{"compound": "PbZnSe2", "space_group": "R3m", "method": "HSE03", "calculated lowest direct bandgap [eV]": 1.036}
{"compound": "(010) Tl₂BiSbSe₄ surface", "space_group": "C2/m", "system": "8.4 Å film", "method": "LDA", "calculated lowest direct bandgap [eV]": 1.121}